First-principles data

spinel SnCd$_{2}$O$_{4}$ by DFT (PBE) (remark: doubtful: the gap is so narrow that the bands may be crossed or inverted) -> calculated smallest direct gap 0.133 eV